Computed values

alpha-quartz SiO2 in P3221, Nb on Si's site, charge 0, spin 1/2, about C2 symmetry, nucleus: O with 2 Si at 1.61 Å, 4.26 Å from the atom with the most spin, mean of 2 alike | DD-PBE0 on HSE06 geometries | isotropic ¹⁷O hyperfine coupling a -0.34 MHz | axial ¹⁷O hyperfine coupling b (A∥ = a + 2b) -0.14 MHz | quadrupole coupling eQVzz/h of ¹⁷O -5.13 MHz | net spin on the atom (in its Voronoi cell) 0.000 electrons
monoclinic hafnium(IV) oxide, substitutional Sn on the Hf site (Sn_Hf), charge -1, spin 1/2, about C1 symmetry, nucleus: O with 3 Hf at 2.12 to 2.19 Å and 1 Sn at 2.31 Å, 2.31 Å from the atom with the most spin | PBEsol on HSE06 geometries (remark: this charge is never the stable one) | isotropic ¹⁷O hyperfine coupling a -87.1 MHz | axial ¹⁷O hyperfine coupling b (A∥ = a + 2b) -11.1 MHz | quadrupole coupling eQVzz/h of ¹⁷O -1.00 MHz | net spin on the atom (in its Voronoi cell) 0.089 electrons
alpha-aluminum(III) oxide, O-O pair (Oᵢ–Oᵢ), charge +2, spin 1, about C1 symmetry, nucleus: O with 4 Al at 1.87 to 1.99 Å, 2.41 Å from the atom with the most spin | PBEsol on HSE06 geometries | isotropic ¹⁷O hyperfine coupling a -3.98 MHz | axial ¹⁷O hyperfine coupling b (A∥ = a + 2b) -6.92 MHz | quadrupole coupling eQVzz/h of ¹⁷O 1.51 MHz | net spin on the atom (in its Voronoi cell) 0.083 electrons